| Crystal | Space group | Case | Method | Remark | Result |
|---|---|---|---|---|---|
| CoNi3Cu4 | No. 42 | - | PBEsol | - | magnetic moment per atom 0.35 μB per atom |
| TiVC2(11-20) | No. 194 | 7.4-Å-thick slab | r2SCAN | doubtful: the cells may be in different spin or electronic states, so their differences needn't come from the stated change | electron work function 4.05 eV |
| Hf4NiGe4 | No. 12 | Zr_Hf (14-fold site), 1/12 substitution | HISS | - | average DOS within approximately ±0.4 eV of the Fermi level 0.338 states/eV per atom |
| A15 tungsten | - | Zr_W (12-fold site), 1/32 substitution | HSE06 | - | substitution energy 1.56 eV |
| ordered Ba0.5Sr0.5Cd0.5Hg1.5 | No. 160 | - | PET-OMAD-S (machine-learned potential) | - | average volume per atom 27.5 Å³/atom |
| Ti6CBi2 | I4/mmm | - | SOGGA | doubtful: the average over energy may be far from the value at the Fermi level itself, and can even change the other way | average DOS within approximately ±0.2 eV of the Fermi level 1.012 states/eV per atom |
| germanium diiodide | No. 186 | - | rVV10 | - | hole effective mass (harmonic mean over directions) 1.833 m_e |
| Hg2ZnSTe2 | Cm | Sb substituting for Te (site 2 of 4), 1 in 12 | LDA | doubtful | net spin magnetisation per cell 0.002 μ_B; largest atomic spin magnetic moment 0.000 μ_B |
| Nb3V8Ru | No. 160 | - | PBEsol | - | C33 301.4 GPa; C44 71.64 GPa; ν_VRH 0.345 |
| IrPd3 | No. 139 | neutral V_Pd (site 1 of 2), 32-site supercell, μ_Ir at the Ir-rich limit | r2SCAN | - | E_f 1.64 eV |
| Bi3SbS2Te4 | No. 6 | freestanding sheet, 1 layer thick | HISS | - | computed minimum direct band gap 1.579 eV |
| WC-type hafnium monosulfide | No. 187 | Se_S, 1/18 substitution | r2SCAN | - | substitution energy 0.91 eV |
| Ca2AgIn5 | No. 139 | neutral V_In (next to 4 Ca and 8 In), 32 atoms per supercell | r2SCAN | - | mean radial shift ⟨Δr⟩ of the defect's first neighbours (negative if inward) -0.017 Å; largest displacement magnitude among host-lattice atoms 0.127 Å |
| Ca3LaNi8 | No. 160 | neutral V_Ni (site 2 of 4), 36 atoms per supercell | r2SCAN | - | mean radial shift ⟨Δr⟩ of the defect's first neighbours (negative if inward) 0.085 Å; largest displacement magnitude among host-lattice atoms 0.135 Å |
| SrMoF6 | No. 225 | - | HSE06 | - | largest atomic spin magnetic moment 1.732 μ_B |
| Ca3ScCoO6 | R-3c | Ir substituting for Co, 1 in 4 | PBEsol | - | substitution energy 1.57 eV |
| Zr2FeSi2 | No. 12 | neutral C_i, 30 atoms per supercell | HSE06 | - | average DOS within approximately ±0.4 eV of the Fermi level 0.348 states/eV per atom |
| GdCuO2 | - | (11-20) film, about 7 Å thick (on the ordered crystal's own axes), with Co for the outermost Gd | HSE06 | - | computed electronic band gap 1.94 eV |
| chalcopyrite MgSiP2 | I-42d | Mo substituting for Si, 1 in 16 | TM | - | net spin magnetisation per cell 2.001 μ_B; largest atomic spin magnetic moment 1.343 μ_B |
| YCu2O4 | No. 88 | Lu_Y, 1/4 substitution | r2SCAN | - | average DOS within approximately ±0.4 eV of the Fermi level 0.234 states/eV per atom; spin polarisation in the vicinity of the Fermi level 88.67 %; net spin magnetisation per cell 4 μ_B; largest atomic spin magnetic moment 0.376 μ_B |
| Mn6Cu5AuGa6 | No. 189 | far configuration | r2SCAN | doubtful | pair binding energy (negative = bound) 0.023 eV |
| LaPtAuSi2(100) | No. 129 | 10.8-Å-thick slab | PBEsol | - | average DOS within approximately ±0.2 eV of the Fermi level 0.498 states/eV per atom |
| ordered Ga0.5Al0.5P | No. 10 | - | HSE06 | - | average volume per atom 20.8 Å³/atom |
| ScMoO2(11-20) | No. 166 | 9.1-Å-thick slab | r2SCAN | doubtful: a missing or small moment may come from starting with too little spin, or none | surface energy 0.53 J m⁻² |
| MnNiCu2 | No. 139 | - | HSE06 | - | computed electronic band gap 0.00 eV |
| Sr3PtIn3Sn2 | No. 157 | neutral V_Sn, 27-atom cell, μi = μi(pure element) | HSE06 | doubtful: it includes the strain energy of another functional's geometry | E_f 0.90 eV |
| NbS2H | - | P substituting for S in a sheet, 1 in 18 | PBEsol | - | net spin magnetisation per cell 1 μ_B; largest atomic spin magnetic moment 0.203 μ_B |
| NaPSe3 | C2/m | - | PBEsol | - | lowest optical phonon frequency at Γ (imaginary shown as negative) 34.04 1/cm; average electronic part of the relative permittivity 8.834; directionally averaged long-wavelength refractive index 2.972 |
| VPd | No. 62 | - | PBEsol | - | Debye temperature from elastic wave velocities 397.3 K |
| 3R-molybdenum disulfide | - | I_S (site 2 of 2), 1/32 substitution | r2SCAN+D3(BJ) | - | lattice constant a 3.182 Å; lattice parameter c 18.75 Å; mean dopant-site bond length (CN = 3) 2.774 Å; relative variation of the volume per atom 2.358 % |
| wolframite-type scandium tantalate | - | Hf_Sc, 1/4 substitution | r2SCAN | doubtful | substitution energy 1.87 eV |
| Zr2N2O(100) | No. 139 | 6.0-Å-thick slab | r2SCAN | - | computed electronic band gap 2.65 eV |